DFT results

Crystal  Case  Functional  Remark  Result
substitutional Na on the B site (Na_B) in freestanding monolayer h-BN  -  r²SCAN+rVV10  not checked against measurements  neutral formation energy E_form (μ_Na from bcc Na, μ_B from α-B) 7.02 eV
bare Ru(0001) surface  surface Ru atom (bonded to 9 Ru, and to Ru of the adsorbate; level with the adsorbate-free surface's top heavy atom) beside the adsorbed product of the step RuO4 → RuO3* + O*, surface concentration Γ = 0.99 nm⁻²  r²SCAN on r²SCAN+rVV10 geometries  the product may have lower forms  Bader charge on Ru in the ground state -0.02 e; QTAIM charge of Ru in the presence of the core hole, including the hole's charge -0.31 e